Compound	Space group	Theory	Remark	Energy of mixing ΔE_mix (reference states: BaAl2O4 and BaIn2O4, both in space group P6322) [meV atom⁻¹]
Ba2Al3InO8	P3	HISS+SOC	doubtful: it includes the strain energy of another functional's geometry	6.949
Ba2AlIn3O8	P3	r2SCAN	doubtful: the cell and its end members may not have kept one structure	12.43